{"compound": "Zr3Ru4Ga", "space_group": "P4/mmm, #123", "method": "GGA-PBEsol", "formation energy [eV atom⁻¹]": -0.58}
{"compound": "Hf3GeN", "space_group": "Pm, #6", "system": "no spin", "method": "r²SCAN", "formation energy [eV atom⁻¹]": -1.16}
{"compound": "TiTaAlC", "space_group": "P-3m1, #164", "method": "r²SCAN", "formation energy [eV atom⁻¹]": -0.70}
{"compound": "KCePd6Se8", "space_group": "Pm-3, #200", "method": "r²SCAN", "formation energy [eV atom⁻¹]": -0.77}
{"compound": "Mg4ZnO5", "space_group": "C2/m", "method": "r²SCAN+rVV10", "formation energy [eV atom⁻¹]": -2.74}
{"compound": "YMgGa", "space_group": "P-62m, #189", "method": "r²SCAN", "formation energy [eV atom⁻¹]": -0.59}
{"compound": "MnFeAs", "space_group": "P-62m, #189", "method": "r²SCAN", "formation energy [eV atom⁻¹]": -0.21}
{"compound": "Na3Pd4H9", "space_group": "R-3m, #166", "method": "r²SCAN", "formation energy [eV atom⁻¹]": -0.25}
{"compound": "Na5Y4Si4O16F", "space_group": "I-4, #82", "method": "r²SCAN", "formation energy [eV atom⁻¹]": -3.20}
{"compound": "Ca2Rh", "space_group": "Fm-3m, #225", "method": "r²SCAN+rVV10", "formation energy [eV atom⁻¹]": -0.20}
{"compound": "Mo7Sb8Se14", "space_group": "P3, #143", "method": "r²SCAN", "formation energy [eV atom⁻¹]": -0.50}
{"compound": "CaFeReO6", "space_group": "Pc, #7", "method": "HSE", "formation energy [eV atom⁻¹]": -1.90}